r²SCAN predicts that Au4Cu3 (I4/mmm) has a density of states within about 0.2 eV of the Fermi energy of 0.280 states/eV per atom.
TPSS predicts that HfAl₅ (#65) (uniaxial [001] strain of +2%) has a density of states within about 0.2 eV of the Fermi energy of 0.547 states/eV per atom, a strain energy per atom of 1.741 meV atom⁻¹ and a σ (uniaxial, tension positive) of 1.919 GPa.
LDA predicts that Zr₄C₂SSe (#187) has a density of states within about 0.2 eV of the Fermi energy of 0.198 states/eV per atom.
HISS predicts that CaAg4Zn2 (I4/mmm) has a density of states within about 0.2 eV of the Fermi energy of 0.258 states/eV per atom.